Relaxed structures from a DFT study of S substituting for Al at the coincidence interface of Al-terminated θ-CuAl2(001) with N-terminated WC-type TaN(0001)

They can include metastable forms and reference structures, such as a clean host or a free molecule. Learned potentials proposed many of the starting structures, and made any amorphous part.

A slab (Al70Cu35N60Ta45), relaxed in r2SCAN with the first 48 atoms held:
210
Lattice="6.0007 6.0007 0 -12.0015 6.0007 0 0 0 35.67" pbc="T T F"
Ta 0.441 1.294 13.439
Ta 2.414 3.296 13.401
Ta -6.003 5.741 13.444
Ta -8.792 6.501 13.379
Ta -3.972 7.672 13.428
Ta -4.737 10.483 13.443
Ta -2.379 2.1 13.466
Ta -5.167 2.895 13.484
Ta -0.363 4.107 13.478
Ta -3.17 4.881 13.535
Ta 4.445 5.267 13.467
Ta 1.62 6.073 13.479
Ta -1.151 6.881 13.515
Ta -6.811 8.509 13.485
Ta -2.006 9.705 13.464
N 0.851 2.896 14.829
N -1.916 3.66 14.823
N -4.884 4.519 14.79
N -7.643 5.353 14.808
N 0.045 5.705 14.819
N -10.351 6.089 14.806
N -2.757 6.54 14.824
N -5.588 7.357 14.766
N 2.057 7.645 14.844
N -8.462 8.091 14.787
N -3.585 9.213 14.848
N -1.157 0.886 14.882
N 2.834 4.846 14.869
N -6.291 10.122 14.871
N -0.752 8.518 15.038
Al -6.489 4.3 15.822
Al -5.239 8.851 15.843
Al -0.708 2.571 15.868
Al 3.184 6.413 15.864
Al -8.789 6.513 15.942
Al -2.411 8.03 15.896
Al -5.866 11.696 15.854
Al 2.431 3.262 15.98
Cu -4.394 6.072 15.993
Al 0.871 7.958 16.275
Cu -2.256 4.601 16.615
Al 0.235 5.35 16.665
Al -6.303 6.619 17.544
Al -4.516 4.263 17.617
Cu -1.063 0.654 17.703
Cu -2.762 2.56 17.84
Cu -3.429 9.233 17.809
Cu -8.434 8.206 17.868
N -1.25 0.968 6.515
N 0.751 2.969 6.51
N -2.046 3.766 6.535
N -4.841 4.563 6.535
N 2.753 4.971 6.513
N -7.643 5.362 6.508
N -0.045 5.766 6.534
N -10.449 6.167 6.499
N -2.842 6.562 6.536
N -5.645 7.365 6.512
N 1.956 7.767 6.533
N -8.447 8.169 6.498
N -0.841 8.562 6.533
N -3.644 9.365 6.512
N -6.45 10.17 6.506
Ta 0.403 1.315 7.564
Ta -2.394 2.114 7.592
Ta -5.192 2.912 7.6
Ta 2.405 3.318 7.561
Ta -0.393 4.114 7.589
Ta -3.191 4.912 7.605
Ta 4.405 5.317 7.573
Ta -5.994 5.714 7.578
Ta 1.607 6.115 7.591
Ta -8.796 6.516 7.553
Ta -1.191 6.912 7.603
Ta -3.994 7.715 7.579
Ta -6.795 8.516 7.566
Ta -1.992 9.714 7.578
Ta -4.796 10.515 7.564
N -1.177 0.893 9.141
N 0.822 2.896 9.135
N 2.827 4.899 9.14
N -7.568 5.285 9.136
N -10.377 6.09 9.125
N -5.571 7.291 9.14
N -8.372 8.095 9.125
N -3.567 9.287 9.14
N -6.373 10.092 9.134
N -1.975 3.694 9.162
N -4.768 4.488 9.163
N 0.027 5.695 9.161
N -2.766 6.486 9.165
N 2.027 7.694 9.161
N -0.768 8.487 9.162
Ta 0.423 1.292 10.542
Ta 2.426 3.294 10.535
Ta -8.775 6.49 10.525
Ta -6.774 8.494 10.547
Ta -4.773 10.489 10.542
Ta -2.374 2.093 10.571
Ta -5.172 2.892 10.581
Ta -0.375 4.093 10.568
Ta -3.172 4.889 10.588
Ta 4.429 5.293 10.554
Ta -5.971 5.692 10.555
Ta 1.628 6.094 10.569
Ta -1.17 6.891 10.585
Ta -3.97 7.686 10.554
Ta -1.968 9.687 10.557
N -1.175 0.89 11.993
N 0.82 2.891 11.978
N -1.98 3.698 12.025
N -4.779 4.498 12.026
N 2.835 4.899 11.992
N -7.58 5.293 11.98
N 0.025 5.701 12.019
N -10.387 6.095 11.968
N -2.763 6.479 12.026
N -5.59 7.309 11.982
N 2.022 7.7 12.018
N -8.379 8.103 11.964
N -0.774 8.499 12.023
N -3.571 9.29 11.986
N -6.373 10.096 11.997
Cu -10.677 7.28 17.751
Cu 2.145 6.402 18.077
Cu -0.392 3.391 18.169
Cu -6.929 3.853 18.214
Cu -3.792 6.677 18.244
Cu -6.072 9.091 18.184
Al -8.771 5.522 18.514
Al 3.875 4.618 18.889
Al -2.344 4.731 19.229
Al -1.701 7.646 19.224
Al -5.481 11.396 19.289
Al 0.273 5.651 19.526
Al 1.723 2.977 19.613
Al -4.42 2.52 19.708
Al -1.49 1.483 19.81
Al -5.571 5.431 19.81
Al -7.307 7.446 19.902
Al -4.385 8.564 19.919
Cu -9.606 6.631 20.532
Cu -0.548 3.576 20.643
Cu 2.42 6.329 20.579
Cu -6.537 3.35 20.676
Cu -3.503 6.388 20.73
Cu -6.497 9.555 20.696
Al -7.631 5.433 21.77
Al 4.489 5.512 21.8
Al 0.42 1.474 21.876
Al -2.668 2.552 21.918
Al -1.515 5.514 21.938
Al 0.389 7.388 21.946
Al -2.572 8.485 21.923
Al -4.483 10.477 21.889
Al -4.508 4.368 22.026
Al 1.452 4.441 21.975
Al -5.648 7.346 22.029
Al -8.631 8.555 22.005
Cu -6.569 3.466 23.114
Cu -0.567 3.486 23.075
Cu -9.588 6.468 23.113
Cu 2.389 6.457 23.099
Cu -3.558 6.433 23.151
Cu -6.542 9.471 23.2
Al -1.624 1.523 24.067
Al -8.61 4.446 24.134
Al 3.371 4.423 24.069
Al -5.722 11.618 24.085
Al 0.324 5.482 24.25
Al -4.547 8.463 24.239
Al -4.585 2.453 24.313
Al 1.483 2.474 24.322
Al -2.602 4.394 24.295
Al -7.553 7.36 24.266
Al -1.599 7.46 24.255
Al -5.566 5.462 24.359
Cu -6.601 3.377 25.577
Cu -0.517 3.403 25.6
Cu -3.562 6.487 25.667
Al 2.492 6.333 25.828
Al -6.624 9.708 25.919
Cu -2.826 2.652 26.116
Al -10.041 5.801 26.188
Cu -5.805 7.348 26.249
Al -0.732 0.838 26.358
Cu 2.763 3.991 26.378
Al -3.093 9.138 26.354
Al -7.369 5.445 26.577
Cu 0.353 5.454 26.741
Cu -1.433 7.281 26.722
Cu -8.287 7.708 26.678
Cu 1.295 2.097 26.77
Al -4.671 4.451 26.849
Al -2.025 4.935 27.033
Cu 0.985 7.879 27.151
Al -3.924 7.415 28.166
Al -1.041 9.205 28.186
Al -0.151 3.456 28.277
Al 4.54 4.966 28.261
Al -4.766 10.135 28.287
Al -2.463 1.694 28.451
Al 1.915 5.454 28.564
Al -6.655 8.201 28.553
Al 0.515 0.798 28.779
Al 2.661 2.865 28.762
Al -8.748 6.177 28.821
Al -5.988 5.609 29.061
Al -4.729 3.11 29.333
Al -3.285 5.199 29.336
